DFT results

DD-r²SCAN gives the complex formed by a H interstitial defect and interstitial O (Hᵢ–Oᵢ) in monoclinic Ga₂O₃ (net spin 1 μB at charge 0 and 0 μB at charge -1, in a metastable form at charge 0) (remark: one charge is never the lowest (negative U); the carrier changes its orbital on the way; the host also self-traps holes; from an extrapolated curve; such barriers missed their lab check, and real ones can be far lower) a classical capture barrier from the configuration-coordinate curves (hole capture at charge -1) of 0.13 eV.